Computed values

Calculations on the reaction PtBr(CO)(g) + e⁻ → PtBr⁺(g) + CO(g) + 2e⁻ with CCSD(T)//ωB97X-D3(BJ) (remark: not checked against measurements) yield a thermochemical threshold energy at 0 K of 11.82 eV. With r2SCAN-D4//ωB97X-D3(BJ), we obtain for gas-phase formation of a rearranged SiH$_3$O⁺ ion via e⁻ + SiH$_2$(OSiH$_3$) → SiH$_2$ + SiH$_3$O⁺ + 2e⁻ (remark: not checked against measurements) a thermochemical threshold energy at 0 K of 11.00 eV. Calculations on the gas-phase dissociative electron attachment e⁻ + Te(NMe2)(OH) → Te(OH)⁻ + NMe2 with B2GP-PLYP-D3(BJ)//ωB97X-D3(BJ) (remark: not checked against measurements) yield a thermochemical threshold energy at 0 K of 0.26 eV. With PBE0-D3(BJ)//ωB97X-D3(BJ), we obtain for the gas-phase dissociative electron attachment e⁻ + SiMe(OEt)2 → Si(OEt)2 + CH3⁻ (remark: not checked against measurements) a thermochemical threshold energy at 0 K of 1.91 eV. Calculations on the gas-phase dissociative ionization e⁻ + SnH3(OSiMe3) → SnH2(OSiMe3) + H⁺ + 2 e⁻ with PBE0-D3(BJ)//ωB97X-D3(BJ) (remark: not checked against measurements) yield a thermochemical threshold energy at 0 K of 16.66 eV. Calculations on the reaction W(CO)$_5$(N$_2$)(g) + e⁻ → W(CO)$_5$⁺(g) + N$_2$(g) + 2e⁻ with r2SCAN-D4//ωB97X-D3(BJ) (remark: not checked against measurements) yield a thermochemical threshold energy at 0 K of 9.66 eV. With CCSD(T)//ωB97X-D3(BJ), we obtain for the gas-phase dissociative ionization e⁻ + HCHO → CH2⁺ + O + 2 e⁻ (remark: not checked against measurements) a thermochemical threshold energy at 0 K of 17.96 eV. With PBE0-D3(BJ)//ωB97X-D3(BJ), we obtain for the gas-phase dissociative electron attachment e⁻ + InCl2(OEt) → InCl2 + OEt⁻ (remark: not checked against measurements) a thermochemical threshold energy at 0 K of 1.21 eV. Calculations on the gas-phase ion-pair formation e⁻ + CoCp(PH3) → Co(PH3)⁺ + Cp⁻ + e⁻ with r2SCAN-D4//ωB97X-D3(BJ) (remark: not checked against measurements) yield a thermochemical threshold energy at 0 K of 8.37 eV. Calculations on the gas-phase dissociative electron attachment e⁻ + SBr2 → SBr⁻ + Br with PBE0-D3(BJ)//ωB97X-D3(BJ) (remark: not checked against measurements) yield a thermochemical threshold energy at 0 K of -0.30 eV. Calculations on the gas-phase dissociative electron attachment e⁻ + CrO2Br2 → CrO2Br + Br⁻ with r2SCAN-D4//ωB97X-D3(BJ) (remark: not checked against measurements; the double hybrid and the other functionals disagree) yield a thermochemical threshold energy at 0 K of -0.46 eV. With PBE0-D3(BJ)//ωB97X-D3(BJ), we obtain for the gas-phase dissociative ionization e⁻ + BMe(AsH3) → BMe + AsH3⁺ + 2 e⁻ (remark: not checked against measurements; a ground state's spin is unsure) a thermochemical threshold energy at 0 K of 9.87 eV.